First-principles data

formula	symmetry	theory	calculated smallest direct gap [eV]
Ge2BiSbTe5	Cm, #8	HSE06	0.472